First-principles data

At the r2SCAN level, ordered Ta0.5Nb0.5C (space group P-3m1, trigonal) (at 16 GPa) shows a V/N of 12.4 A^3/atom.